Computed values

| Formula | Space group | Method | Theoretical energy gap [eV] |
|---|---|---|---|
| Mo3Ta3N4 | P4mm | r2SCAN | 0.0 |
| LiNbO2 | P63/mmc | HSE06 | 2.4 |